## orthorhombic SnPSe (Pnna), -1% biaxial strain in the (001) plane
r2SCAN+rVV10 results
hole mass (harmonic mean over directions): 0.535 m_e
energy relative to the unstrained cell: 1.438 meV/atom
mean in-plane stress, positive in tension: -0.813 GPa

## trigonal LuInPbCl6 (P312)
DFT (PBEsol) results
hole mass (harmonic mean over directions): 1.759 m_e

## tetragonal MgSn3O4 (I4mm)
r2SCAN+D3(BJ) results
hole mass (harmonic mean over directions): 0.931 m_e

## CsI3 (R-3m)
DFT (PBEsol) results
hole mass (harmonic mean over directions): 1.430 m_e

## orthorhombic AlBiTe (Pnma)
vdW-DF-cx results
hole mass (harmonic mean over directions): 0.285 m_e

## hexagonal Ca4Nb2O9 (P6_3/m)
DFT (PBEsol) results
hole mass (harmonic mean over directions): 2.326 m_e

## monoclinic C2Br3N (P2_1/c), at 1.5 GPa
r2SCAN+rVV10+SOC results
hole mass (harmonic mean over directions): 2.277 m_e

## rhombohedral Mg2NCl (R-3m)
DFT (PBEsol) results
remark: doubtful
hole mass (harmonic mean over directions): 0.642 m_e

## Hf2GeSiO8 (P2/m)
DFT (PBEsol) results
hole mass (harmonic mean over directions): 1.681 m_e

## rhombohedral CdGa4P4Se (R3m)
DFT (PBEsol) results
hole mass (harmonic mean over directions): 0.225 m_e

## Ag2CdSiS2Se2 (C2), +0.8% uniaxial strain along [010]
DFT (PBEsol) results
hole mass (harmonic mean over directions): 1.008 m_e
energy relative to the unstrained cell: 0.124 meV/atom
uniaxial stress, positive in tension: 0.238 GPa

## triclinic PdO2F2 (P-1)
rev-vdW-DF2 results
hole mass (harmonic mean over directions): 3.575 m_e

## monoclinic C4H6N6O3 (C2/c)
r2SCAN+D3(BJ) results
remark: doubtful
hole mass (harmonic mean over directions): 5.112 m_e

## hexagonal WO3 (P6/mmm), +2.25% shear strain between [1-100] and [0001]
SOGGA results
remark: doubtful
hole mass (harmonic mean over directions): 1.852 m_e

## orthorhombic K2PbI4 (Imma)
DFT (PBEsol) results
hole mass (harmonic mean over directions): 1.467 m_e
shear modulus (Hill average): 7.80 GPa
Young's modulus (Hill average): 20.09 GPa
Poisson's ratio (Hill average): 0.288
longitudinal speed of sound in a polycrystal: 2.406 km/s

## tetragonal Ba3PbS4 (P4/mmm)
DFT (PBEsol) results
hole mass (harmonic mean over directions): 0.306 m_e

## Cs2AgBiCl6 double perovskite, -2.25% biaxial strain in the (001) plane
GLLB-SC results
hole mass (harmonic mean over directions): 0.451 m_e

## KClF6 (R-3m), +1.6% biaxial strain in the (11-20) plane
SCAN results
remark: doubtful
hole mass (harmonic mean over directions): 4.802 m_e

## orthorhombic SnBe3S3Se (Pmm2)
WC results
remark: doubtful: the gap is so narrow that the bands may be inverted
hole mass (harmonic mean over directions): 0.431 m_e

## tetragonal Li2CN2 (I4/mmm), -0.5% biaxial strain in the (001) plane
optB88-vdW results
hole mass (harmonic mean over directions): 1.132 m_e
energy relative to the unstrained cell: 0.125 meV/atom
mean in-plane stress, positive in tension: -0.339 GPa

## hexagonal ZrS2 (P6_3mc)
r2SCAN+rVV10 results
hole mass (harmonic mean over directions): 0.829 m_e
shear modulus (Hill average): 22.45 GPa
Young's modulus (Hill average): 56.12 GPa
elastic constant C11: 141.1 GPa
elastic constant C12: 29.38 GPa

## rhombohedral C3H12AlN (R3m), at 2 GPa
MGGAC results
remark: doubtful
hole mass (harmonic mean over directions): 2.470 m_e

## C8H4N2S2 (P21/c), at 3 GPa
rVV10 results
hole mass (harmonic mean over directions): 1.968 m_e

## orthorhombic Cd2Pb2SSe2Te (Amm2)
r2SCAN+D3(BJ) results
remark: doubtful
hole mass (harmonic mean over directions): 0.663 m_e

## monoclinic C2N2O6Se2 (C2/c)
r2SCAN+D3(BJ) results
hole mass (harmonic mean over directions): 3.514 m_e

## beta-TeO2 (Pbca), -4.5% biaxial strain in the (001) plane
AK13 results
hole mass (harmonic mean over directions): 0.973 m_e

## orthorhombic BaGa2Se4 (Cccm), +2.25% biaxial strain in the (010) plane
SCAN results
hole mass (harmonic mean over directions): 0.629 m_e

## orthorhombic AgZn2GaS4 (Ama2)
DFT (PBEsol) results
hole mass (harmonic mean over directions): 0.340 m_e
energy relative to the I-42m order: 38.71 meV/atom

## ullmannite-type IrBiS, -3.6% uniaxial strain along [001], other dimensions held
TASK results
remark: doubtful
hole mass (harmonic mean over directions): 0.383 m_e

## rhombohedral COS (R3m), +1% biaxial strain in the (10-10) plane
r2SCAN+D3(BJ) results
remark: doubtful
hole mass (harmonic mean over directions): 3.602 m_e

## SbAs3Te6 (P21/m), +1.2% biaxial strain in the (001) plane
DFT (PBEsol) results
remark: doubtful: it relaxed to a cell whose proportions differ from the given one's by over 8%
hole mass (harmonic mean over directions): 0.240 m_e
energy relative to the unstrained cell: 0.953 meV/atom
mean in-plane stress, positive in tension: 0.429 GPa

## tetragonal Pb2Sc2O5 (P4/mmm)
DFT (PBEsol) results
hole mass (harmonic mean over directions): 0.540 m_e